vdW-DF-cx gives W4S6TeSe [Cm, #8] (remark: doubtful: it includes the strain energy of another functional's geometry) an alloy formation enthalpy from the Pm parent compounds W2S3Se and W2S3Te of 0.430 meV per atom.